First-principles data

Calculations on the (100) surface of Ti4MoN5 (space group C2/m) (4.3 Å film) with PET-MAD-S 1.6 (machine-learned potential) yield a surface formation energy of 3.0 J m-2. With DFT-PBE, we obtain for ordered Hf0.75Zr0.25O2 (space group Pmm2, orthorhombic) a cell parameter a of 3.598 Å, a b-axis length of 7.193 Å and a cell length c of 5.242 Å.